Calculations on AlGaAgNi in F-43m (with the lattice vectors of NiCuGaAl) with GGA-PBEsol yield a net magnetic moment of 0.00 μB/atom.